Calculated properties

Compound & Space group & Functional & Result \\
\hline
YCrS3 & Pnma & r2SCAN+rVV10 & atomic volume 18.8 Å3/atom \\
Au$_2$Sn$_2$O$_3$ & P1 & r2SCAN+rVV10 & density 11.05 g/cm3; decomposition energy (negative if stable) 45 meV per atom; cohesive energy of the solid 4.53 eV atom⁻¹; electronic density of states at the Fermi level N(E$_F$) 0.11 per eV per atom \\